Simulation summary

Q: What does DFT-r2SCAN give for GaAlNAs (space group R3m, #160) (-0.75% isotropic strain within the (0001) plane)?
A: The electronic DOS in a window of about ±0.2 eV centered on the Fermi energy is 0.114 states/eV per atom, the strain energy E$_s$ is 1.183 meV/atom and the average of the two in-plane principal stresses (tension taken as positive) is -1.536 GPa.

Task: estimate the WC result for L12 TiPt$_3$ (remark: doubtful).
Answer: electronic DOS in a window of about ±0.2 eV centered on the Fermi energy 0.369 states/eV per atom